Computed values

We ran r2SCAN on GdSn₂Zn (space group P4/nmm) and found that its ρ is 8.10 g/cm^3, its E_compound − E_competing phases is 23 meV atom⁻¹, its atomisation energy per atom is 3.48 eV/atom and its DOS at the Fermi level is 0.36 per eV per atom.
We ran HSE06 on BBeLiO₃ (space group C222₁) and found that its theoretical bandgap is 8.68 eV.
We ran DD-r2SCANH with spin-orbit coupling on AcAlCl₆ (space group C2) and found that its theoretical bandgap is 8.44 eV.
When Cs4Au2O (space group I4/mmm) is calculated with r2SCAN+rVV10, the volume per atom is 41.0 Å³ per atom.
We ran r2SCAN+U+rVV10 on O'3-NaNiO2 (space group C2/m) and found that its theoretical smallest direct gap is 1.01 eV.
When LaGeTe (space group Pnma) is calculated with PBE, the total magnetic moment per atom is 0.00 μ_B/atom.
We ran r2SCAN on AlCaFSi (space group P4/nmm) and found that its heat of formation is -1.77 eV/atom.
When cubic CaF₃Rb is calculated with r2SCAN+rVV10, the total magnetic moment per atom is 0.00 μ_B/atom.
We ran r2SCAN+U on CoO₂ (space group Pa3̄) and found that its compression modulus is 271 GPa.
When Na6(C2)(CN2)2 (space group C2/m) is calculated with HSE06, the theoretical bandgap is 4.72 eV.
We ran r2SCAN on Cl₂Cs₃F₄Fe (space group P4/mmm) and found that its theoretical bandgap is 1.32 eV.
We ran r2SCAN on MnFeP (space group P63mc) and found that its heat of formation is -0.31 eV/atom.
We ran PBE on Ru₂S₄Zr (space group Fd3̄m) and found that its heat of formation is -0.56 eV/atom.
When F₇KLu₂ (space group Cmmm) is calculated with PBEsol, harmonic, the minimum PBEsol ω_opt at Γ (< 0 if imaginary) is 63 cm⁻¹, the highest zone-centre vibrational frequency in PBEsol neglecting LO–TO splitting is 462 cm⁻¹, the min ω_ph(q) over cell-doubling q (PBEsol, < 0 if imaginary) is 23 cm⁻¹, the largest imaginary phonon frequency from PBEsol (shown as negative, 0 if none) is 0 cm⁻¹, the maximum phonon frequency (PBEsol) is 530 cm⁻¹ and the average phonon frequency (PBEsol) is 234 cm⁻¹.
When Nb3Ni20Be6 (space group Fm-3m) is calculated with r2SCAN, the ρ is 8.22 g/cm^3, the E_compound − E_competing phases is 77 meV atom⁻¹, the atomisation energy per atom is 4.89 eV/atom and the DOS at the Fermi level is 0.65 per eV per atom.
When CdLi₂P₂Zn (space group P3m1) is calculated with r2SCAN+rVV10, the volume per atom is 16.7 Å³ per atom.
When Na3Co4Ge4 (space group I-43m) is calculated with PBEsol, the heat of formation is -0.16 eV/atom.
When Co₃Ga (space group Fm3̄m) is calculated with r2SCAN, the ρ is 8.96 g/cm^3, the atomisation energy per atom is 4.34 eV/atom and the DOS at the Fermi level is 0.759 per eV per atom.
When BrCa₂Cl₅Cs₂ (space group I422) is calculated with DD-r2SCANH with spin-orbit coupling, the bandgap difference (lowest direct − fundamental, DD-r2SCANH) is 0.00 eV.
We ran r2SCAN+U+rVV10 on Cr₂O₆V (space group P2₁) and found that its volume per atom is 9.6 Å³ per atom.
When half-Heusler ScPdBi (space group F-43m) is calculated with PBE, the volume per atom is 23.1 Å³ per atom.
When LiNa₂Sb (space group P6₃/mmc) is calculated with r2SCANh, the theoretical smallest direct gap is 1.66 eV and the ρ is 2.83 g/cm^3.
When CaRh3B2 (space group P6/mmm) is calculated with r2SCAN, the shear modulus is 111.9 GPa and the Young's modulus E is 284 GPa.
We ran HSE06 on Br₆Cs₂Ge (space group Fm3̄m) and found that its total magnetic moment per atom is 0.00 μ_B/atom.